First-principles data

Compound & Space group & Case & Method & Result \\
\hline
CeRu2P2 & I4/mmm, no. 139 & point defect S_P, 1-in-10 replacement & r²SCAN+D3(BJ)-ATM & D(E) averaged from about 0.4 eV below to about 0.4 eV above E_F 1.290 states/eV per atom \\
L12 Pt3Sn & - & point defect Pb_Sn, 1-in-8 replacement & DFT-r2SCAN & D(E) averaged from about 0.4 eV below to about 0.4 eV above E_F 0.321 states/eV per atom \\
RuIr3 & I4/mmm, no. 139 & point defect Fe_Ir (site 2 of 2), 1-in-24 replacement & r²SCAN+rVV10 & D(E) averaged from about 0.4 eV below to about 0.4 eV above E_F 0.834 states/eV per atom; near-E_F spin polarization -0.96 %; largest local spin magnetic moment μ_spin 3.135 Bohr magnetons \\
CaNiCuSi2 & I-4m2, no. 119 & - & vdW-DF3-opt1 & D(E) averaged from about 0.4 eV below to about 0.4 eV above E_F 0.479 states/eV per atom \\
Hf2CoCu3Al2 & P3m1, no. 156 & point defect V_Co (q = 0), 32 atoms per supercell & DFT-HSE06 & D(E) averaged from about 0.4 eV below to about 0.4 eV above E_F 0.369 states/eV per atom \\
Fe6Pt2PdNi & P4mm & Ga substituting for Pt (site 2 of 2), 12.5% Ga & r²SCAN+rVV10 & D(E) averaged from about 0.4 eV below to about 0.4 eV above E_F 0.661 states/eV per atom; near-E_F spin polarization -57.75 %; M_tot per cell 78.37 Bohr magnetons; largest local spin magnetic moment μ_spin 3.197 Bohr magnetons \\
ScCuGa2 & P4/mmm, no. 123 & point defect Lu_Sc, 1-in-8 replacement & DFT-HSE06 & D(E) averaged from about 0.4 eV below to about 0.4 eV above E_F 0.414 states/eV per atom \\
SrMg2Rh2 & I4/mmm, no. 139 & point defect V_Rh (q = 0), 25 atoms per supercell & optB88-vdW & D(E) averaged from about 0.4 eV below to about 0.4 eV above E_F 0.459 states/eV per atom \\
HfSnS3Te & Cm, no. 8 & point defect V_S (q = 0) (site 6 of 6), 24 atoms per supercell & HLE17 & D(E) averaged from about 0.4 eV below to about 0.4 eV above E_F 0.348 states/eV per atom \\
La2Rh3Zn & R-3m, no. 166 & - & r²SCAN+rVV10+SOC & D(E) averaged from about 0.4 eV below to about 0.4 eV above E_F 0.445 states/eV per atom \\
Sc5Ga2Si & Fmmm & - & DFT-r2SCAN & D(E) averaged from about 0.4 eV below to about 0.4 eV above E_F 0.996 states/eV per atom \\
Ta2WMoSe8 & P3m1, no. 156 & point defect S_Se (site 1 of 8), 1-in-24 replacement & optB88-vdW & D(E) averaged from about 0.4 eV below to about 0.4 eV above E_F 0.357 states/eV per atom \\
Mg3Ag7Ga2 & I4/mmm, no. 139 & point defect V_Ga (q = 0), 24 atoms per supercell & BLYP & D(E) averaged from about 0.4 eV below to about 0.4 eV above E_F 0.282 states/eV per atom \\
Sr2Zn5Sn3 & Cmm2, no. 35 & point defect Ca_Sr (next to 4 Sn and 12 Zn), 1-in-6 replacement & BEEF-vdW & D(E) averaged from about 0.4 eV below to about 0.4 eV above E_F 0.284 states/eV per atom \\
CSi3 & Cmme, no. 67 & - & DFT-r2SCAN & D(E) averaged from about 0.4 eV below to about 0.4 eV above E_F 0.129 states/eV per atom \\
ZrTiTa2N4 & Pmm2 & Hf substituting for Ti, 1 in 4 & DFT-PBEsol & D(E) averaged from about 0.4 eV below to about 0.4 eV above E_F 0.353 states/eV per atom \\